First-principles data

formula	space group	method	remark	result
Sr3MnO5	P4/mmm	r2SCAN+U	-	maximum local magnetic moment 2.53 Bohr magnetons; magnetization 0.00 T; FM stabilisation energy against the most favourable competing order -66 meV per magnetic atom
LiErS2	P63/mmc	rev-vdW-DF2	4f moments left out	net magnetic moment μ 0.00 Bohr magnetons per atom